Calculated properties

formula	symmetry	theory	result
orthorhombic WMoNiB2 (tungsten molybdenum nickel boride)	Imm2	r²SCAN	electrons per atom (filled shells, B 2p) 2.6; band centre from the Fermi level (filled shells, B 2p) -5.12 eV
tetragonal Hf-Co-Rh compound Hf4CoRh3	I4/mmm	r²SCAN	electrons per atom (filled shells, Hf 5d) 2.9; band centre from the Fermi level (filled shells, Hf 5d) -3.07 eV; electrons per atom (filled shells, Co 3d) 7.7; band centre from the Fermi level (filled shells, Co 3d) -2.57 eV; electrons per atom (filled shells, Rh 4d) 8.3; band centre from the Fermi level (filled shells, Rh 4d) -3.48 eV
RuIr2Ga4	I4/mmm	r²SCAN	electrons per atom (filled shells, Ga 4p) 2.0; band centre from the Fermi level (filled shells, Ga 4p) -4.82 eV
trigonal La-Cu-Au compound La3Cu2Au	P-3m1	r²SCAN	electrons per atom (filled shells, La 5d) 2.3; band centre from the Fermi level (filled shells, La 5d) -1.96 eV; electrons per atom (filled shells, La 4f) 0.2; band centre from the Fermi level (filled shells, La 4f) -1.55 eV; electrons per atom (filled shells, Cu 3d) 9.7; band centre from the Fermi level (filled shells, Cu 3d) -2.93 eV
monoclinic Sc-Ru-Ga compound Sc8RuGa2	C2/m	r²SCAN	electrons per atom (filled shells, Sc 3d) 1.8; band centre from the Fermi level (filled shells, Sc 3d) -1.46 eV; electrons per atom (filled shells, Ru 4d) 7.5; band centre from the Fermi level (filled shells, Ru 4d) -2.47 eV; electrons per atom (filled shells, Ga 4s) 1.3; band centre from the Fermi level (filled shells, Ga 4s) -6.64 eV
monoclinic Tl3Sc2CrTe6 (thallium scandium chromium telluride)	C2/m	r2SCAN+rVV10	electrons per atom (filled shells, Tl 6s) 1.9; band centre from the Fermi level (filled shells, Tl 6s) -5.59 eV; electrons per atom (filled shells, Tl 6p) 1.1; electrons per atom (filled shells, Sc 3d) 1.7; band centre from the Fermi level (filled shells, Sc 3d) -2.70 eV; electrons per atom (filled shells, Cr 3d) 4.8
YSc3Rh2	Pmc21	r²SCAN	electrons per atom (filled shells, Y 4d) 2.1; band centre from the Fermi level (filled shells, Y 4d) -2.02 eV; electrons per atom (filled shells, Sc 3d) 1.8; band centre from the Fermi level (filled shells, Sc 3d) -1.90 eV; electrons per atom (filled shells, Rh 4d) 8.5; band centre from the Fermi level (filled shells, Rh 4d) -2.77 eV
orthorhombic Ta-Pt compound Ta2Pt	Fmmm	r²SCAN	electrons per atom (filled shells, Ta 5d) 4.0; band centre from the Fermi level (filled shells, Ta 5d) -2.23 eV; electrons per atom (filled shells, Pt 5d) 8.8; band centre from the Fermi level (filled shells, Pt 5d) -4.10 eV